First-principles data

When a (0 1 0)-oriented surface of Ta₂AuB in Cmcm is calculated with r²SCAN (remark: on (010), O next to Ta, H to Au), the barrier to splitting gaseous H2O in r2SCAN is 0.76 eV, the barrier to splitting adsorbed H2O in r2SCAN is 1.10 eV and the transition-state energy for splitting H2O in r2SCAN is 0.76 eV.
We ran r²SCAN on a (0 0 1)-oriented surface of W₂Re in C2/m (remark: on (001), next to Re) and found that its barrier to splitting gaseous H2O in r2SCAN is 0.05 eV, its barrier to splitting adsorbed H2O in r2SCAN is 0.64 eV, its transition-state energy for splitting H2O in r2SCAN is 0.05 eV and its energy of H2O's fragments side by side in r2SCAN is -1.62 eV.
We ran r²SCAN on a (0 0 1)-oriented surface of Ti₂TaAu₂B₄ in P2₁/m (remark: on (001), next to Au) and found that its barrier to splitting gaseous H2O in r2SCAN is 1.09 eV, its barrier to splitting adsorbed H2O in r2SCAN is 1.40 eV, its transition-state energy for splitting H2O in r2SCAN is 1.09 eV and its energy of H2O's fragments side by side in r2SCAN is 0.37 eV.
We ran r²SCAN on a (1 0 0)-oriented surface of Ruddlesden–Popper Sr₃Ir₂O₇ in C2/c (remark: on (100), with the saddle 0.91 eV below the gas) and found that its barrier to splitting gaseous H2O in r2SCAN is 0.00 eV.
When the (010) surface of LiMgMnIn14As16 in Fmm2 is calculated with r²SCAN (remark: on the first side of (010), O next to In, H to As), the barrier to splitting gaseous H2O in r2SCAN is 0.30 eV, the barrier to splitting adsorbed H2O in r2SCAN is 1.09 eV, the transition-state energy for splitting H2O in r2SCAN is 0.3 eV and the energy of H2O's fragments side by side in r2SCAN is 0.09 eV.
When a (0 0 1)-oriented surface of TaCo₄Ga₃ in Pmmn is calculated with r²SCAN (remark: on (001), O next to Ga, H to Co), the barrier to splitting gaseous H2O in r2SCAN is 0.72 eV, the barrier to splitting adsorbed H2O in r2SCAN is 1.09 eV and the transition-state energy for splitting H2O in r2SCAN is 0.72 eV.
When a (0001)-oriented surface of In₃Zr₆N₄ in P6̄m2 is calculated with r²SCAN (remark: on (0001), next to In), the barrier to splitting gaseous H2O in r2SCAN is 0.75 eV, the barrier to splitting adsorbed H2O in r2SCAN is 1.04 eV, the transition-state energy for splitting H2O in r2SCAN is 0.75 eV and the energy of H2O's fragments side by side in r2SCAN is -0.14 eV.
When a (1 0 0)-oriented surface of B1 HfN is calculated with r²SCAN (remark: on (100), with the saddle 0.43 eV below the gas), the barrier to splitting gaseous H2O in r2SCAN is 0.00 eV.